formula; space group; system; functional; remark; result
Sc2In3AlN6; P31m; -; r2SCAN meta-GGA; -; median of the optical transition energies 6.206 eV
Ba3Zr2TaO9; P-3m1, #164; neutral antisite Ba on the Zr sublattice (Ba_Zr), 30-atom cell, from the pure elements; SCAN+rVV10; doubtful: it includes the strain energy of another functional's geometry; E_form 2.76 eV
TaMn2Si(110) surface; Fm-3m, #225; 6.2 Å film; HSE06 hybrid DFT; -; magnetization M 0.92 μB per atom
yttrium aluminium monoclinic; P21/c, #14; neutral O vacancy defect (Vac_O) (site 4 of 9), 60-atom cell; CAM-B3LYP; -; "calculated largest energy gap near the Fermi level 6.061 eV; calculated E_LUMO − E_HOMO 6.061 eV"